Task: estimate the rev-vdW-DF2 result for a phosphorus-for-tellurium substitution (P_Te) (next to 3 Sc and 3 Sn) in SnScSbTe4 in R3m, No. 160 (1 in 16).
Answer: calculated ε(lowest unoccupied) − ε(highest occupied) 0.000 eV